Computed values

| Formula | Space group | Functional | Bulk modulus [GPa] |
|---|---|---|---|
| SrCa₃Ag₆In₂ | No. 160 | PET-MAD-S 1.6 (machine-learned potential) | 48 |